{"formula": "cubic ZnS (F-43m) containing 8.0×10²⁰ cm⁻³ substitutional Cl on S sites (3.12% site fraction)", "case": "periodic array of neutral dopants, at the undoped r2SCAN lattice, no spin-orbit coupling", "xc": "HSE06 on r2SCAN geometries", "remark": "this method missed its lab check; the sampled k-points may miss some valleys", "Fermi level relative to the valence band maximum [eV]": 4.289, "energy upshift ΔE of the fundamental absorption edge [eV]": 1.033, "electron Drude effective mass [m_e]": 0.431, "ħω_p [eV]": 1.60}